Q: What does DFT-r2SCAN give for Nb3V2N5 in Cm?
A: The mean distance from V to its 6 nearest neighbours is 2.155 Å.

Task: estimate the DFT-r2SCAN result for orthorhombic TaVIrCo2 in Cmmm, orthorhombic.
Answer: mean distance from V to its 6 nearest neighbours 2.414 Å